| Formula | Case | Functional | Remark | Result |
|---|---|---|---|---|
| MgCu2-type CaAl2 | - | LAK | not checked against measurements | Fermi surface area (both spin channels included) 26.1 Å⁻²; average Fermi velocity 8.85 ×10⁵ m/s; N(EF) 0.399 states/(eV atom) |
| gas-phase reaction AsH2I → AsH2 + I | - | PBE0-D3(BJ) | - | d_reactant(As-I), leaving ligand 2.555 Å; sum of Wiberg-Mayer bond orders to the leaving ligand 0.99; relaxed force constant of the bond that breaks 166 N/m; sum of Bader atomic charges over the leaving ligand in the reactant -0.25 e; vertical electronic dissociation energy (unrelaxed fragments) 240 kJ mol⁻¹ |
| gaseous In(allyl)2 | name: bis(allyl)indium | r2SCAN-D4//ωB97X-D3(BJ) | not checked against measurements | vertical IE 6.54 eV; ionization energy (adiabatic) 6.14 eV; electron affinity at the fixed neutral geometry 1.36 eV; adiabatic electron affinity (EA_a) 1.82 eV; vertical electron detachment energy of the anion 1.91 eV |
| InP (001) (2x4 mixed-dimer reconstruction, otherwise clean) | reaction AsH3(g) + Cl* → AsH2* + HCl(g) (exchange with a surface group; the molecule's H atom bonds to the surface group's Cl atom, and the rest of the molecule stays on the surface) at a surface In atom, with an H-terminated P neighbour, 2.77 nm² supercell | transition-state theory on r2SCAN+rVV10 | not checked against measurements; the barrier may be largely the molecule's release from another site; the products lie above the transition state | log10(rate/s⁻¹) per free site from the gas at 1 Torr, 400 °C -1.2; log10(rate/s⁻¹) per free site from the gas at 1 Torr, 550 °C -0.6; log10(rate/s⁻¹) per free site from the gas at 1 Torr, 700 °C -0.1; lg(k/s⁻¹), adsorbed state → TS, at 400 °C 5.0; lg(k/s⁻¹), adsorbed state → TS, at 550 °C 6.2; lg(k/s⁻¹), adsorbed state → TS, at 700 °C 7.0 |
| wurtzite zinc monoxide | point defect P_{O}, most stable configuration of each charge state | DD-r2SCAN | not checked against measurements | Ω_rel at q = 0 13.5 Å^3; rate of change of formation energy with (001) in-plane biaxial tensile strain at charge 0 -148 meV/%; rate of change of the formation energy with uniaxial-stress tensile strain along [100], q = 0, lowest value over orientations -53 meV/%; maximum ∂E_form/∂ε over orientations, uniaxial tension along [100] with lateral relaxation, charge state 0 -34 meV/% |
| SiClF3(ads) → SiClF2(ads) + F(ads) on Si-terminated IrSi(011) (axes b < a < c) | - | r2SCAN+rVV10//rev-vdW-DF2 | not checked against measurements | energy change of the surface reaction, each species adsorbed on its own -1.67 eV |
| amorphous SiO2 with 4.1 OH per nm² | reaction O-H* + Mo(MeCp)(CO)2(NO) → O-Mo(CO)2(NO)* + MeCpH (Mo(MeCp)(CO)2(NO) = dicarbonyl(methylcyclopentadienyl)(nitrosyl)molybdenum), 1.45 nm² cell | r2SCAN+rVV10 | this method missed its lab check on barriers; one patch of a glass that a learned potential made; the slab has a lower form | activation barrier from the adsorbed state 1.79 eV; ETS relative to the separated reactants 0.62 eV |
| gas-phase dissociative electron attachment e⁻ + (SiMe2O)3 → C6H17O3Si3⁻ (SMILES [CH2][Si]1(C)O[Si](C)(C)O[Si](C)(C)O1) + H | parent molecule: hexamethylcyclotrisiloxane | ωB97M-V//ωB97X-D3(BJ) | not checked against measurements | reaction threshold energy from thermochemistry at 0 K 2.97 eV |